Calculated properties

r²SCAN+rVV10 predicts that the reaction O-H* + ZnEt2 → O-ZnEt* + C2H6 (first ligand exchange) on amorphous HfO2 surface with an OH density of 6.7 nm⁻² (surface supercell of 1.19 nm²) (remark: this method missed its lab check on barriers; one patch of a glass that a learned potential made) has an activation barrier relative to the adsorbed state of 0.61 eV, a relative energy of the transition state (zero = separated reactants) of -0.45 eV, a barrier for the back reaction of the adsorbed products of 1.79 eV and a max(Ej − Ei) over all states i and later states j of the reaction path, including the desorbed state of 0.61 eV.
GGA-PBEsol gives the band of the symmetric N-C stretch of CH3 bonded to N (one mode per cell) at the reacting site before the step O-Hf(C5H5)(NMe2)(OH)* + H2O → O-Hf(C5H5)(OH)2* + HNMe2 (earlier: HfCp(NMe2)3 binds at O-H and loses NMe2 as HNMe2, then H2O replaces the grafted group's NMe2 with OH, releasing HNMe2) on α-cristobalite SiO2(101) surface with 4.9 single silanol groups per nm² (simulation cell of 1.6 nm²) (remark: not checked against measurements; rough, from few k-points) an integrated IR absorption intensity per cell, summed over both in-plane polarisations of 120 km/mol.
GGA-PBEsol gives polar orthorhombic (Pca21) ZrO2 with N on 3.12% of the anion sites and compensating vacancies on 1.56% of the O sites (clamped to the polar phase's (111) plane at +2% biaxial strain, in its own lowest orientation, Zr32O61N2 cell) (remark: not checked against measurements) a relative energy with respect to the ferroelectric Pca2_1 film of 0.0 meV per formula unit.
r²SCAN+rVV10 gives single Cd atom on free-standing monolayer 1H-MoSe2 with a V_MoSe3 vacancy complex (one Mo and three neighbouring Se, cut from the upper face) (TS for passing through the sheet) a structural deformation energy of the sheet of 1.26 eV.